Computed values

gas-phase reaction AlCl2(SMe) → AlCl2 + SMe by a collision-limit estimate on ωB97M-V//PBE0-D3(BJ) (remark: not checked against measurements) → log10 of an upper bound on the high-pressure rate constant in s⁻¹ at 200 °C -22.7, log10 of an upper bound on the high-pressure rate constant in s⁻¹ at 300 °C -15.5, log10 of an upper bound on the high-pressure rate constant in s⁻¹ at 400 °C -10.5
gas-phase reaction YCl2(OtBu) → YCl2 + OtBu by a collision-limit estimate on r²SCAN-D4//PBE0-D3(BJ) (remark: not checked against measurements) → log10 of an upper bound on the high-pressure rate constant in s⁻¹ at 200 °C -34.6, log10 of an upper bound on the high-pressure rate constant in s⁻¹ at 300 °C -25.3, log10 of an upper bound on the high-pressure rate constant in s⁻¹ at 400 °C -18.8
the gas-phase reaction [InH2(NEtMe)]2 → 2 InH2(NEtMe) by a collision-limit estimate on r²SCAN-D4//PBE0-D3(BJ) (remark: not checked against measurements) → log10 of an upper bound on the high-pressure rate constant in s⁻¹ at 200 °C -1.5, log10 of an upper bound on the high-pressure rate constant in s⁻¹ at 300 °C 2.2, log10 of an upper bound on the high-pressure rate constant in s⁻¹ at 400 °C 4.8
gas-phase reaction ReBr → Re + Br by a collision-limit estimate on r²SCAN-D4//PBE0-D3(BJ) (remark: not checked against measurements; a ground state's spin is unsure; the program warned about an electronic state) → log10 of an upper bound on the high-pressure rate constant in s⁻¹ at 200 °C -15.2, log10 of an upper bound on the high-pressure rate constant in s⁻¹ at 300 °C -10.1, log10 of an upper bound on the high-pressure rate constant in s⁻¹ at 400 °C -6.5
gas-phase reaction B2H6 → 2 BH3 by a collision-limit estimate on r²SCAN-D4//PBE0-D3(BJ) (remark: not checked against measurements) → log10 of an upper bound on the high-pressure rate constant in s⁻¹ at 200 °C -3.2, log10 of an upper bound on the high-pressure rate constant in s⁻¹ at 300 °C 0.4, log10 of an upper bound on the high-pressure rate constant in s⁻¹ at 400 °C 2.9
gas-phase reaction Si(NHtBu)4 → Si(NHtBu)3 + NHtBu by a collision-limit estimate on ωB97M(2)//PBE0-D3(BJ) (remark: not checked against measurements) → log10 of an upper bound on the high-pressure rate constant in s⁻¹ at 200 °C -27.1, log10 of an upper bound on the high-pressure rate constant in s⁻¹ at 300 °C -18.7, log10 of an upper bound on the high-pressure rate constant in s⁻¹ at 400 °C -12.7
gas-phase reaction Ba(dmamp)2 → Ba(dmamp) + dmamp, dmamp: 1-dimethylamino-2-methyl-2-propoxo by a collision-limit estimate on r²SCAN-D4//PBE0-D3(BJ) (remark: not checked against measurements) → log10 of an upper bound on the high-pressure rate constant in s⁻¹ at 200 °C -21.4, log10 of an upper bound on the high-pressure rate constant in s⁻¹ at 300 °C -13.9, log10 of an upper bound on the high-pressure rate constant in s⁻¹ at 400 °C -8.6
gas-phase reaction SnCl2(OiPr)2 → SnCl(OiPr)2 + Cl by a collision-limit estimate on ωB97M(2)//PBE0-D3(BJ) (remark: not checked against measurements) → log10 of an upper bound on the high-pressure rate constant in s⁻¹ at 200 °C -22.3, log10 of an upper bound on the high-pressure rate constant in s⁻¹ at 300 °C -15.3, log10 of an upper bound on the high-pressure rate constant in s⁻¹ at 400 °C -10.4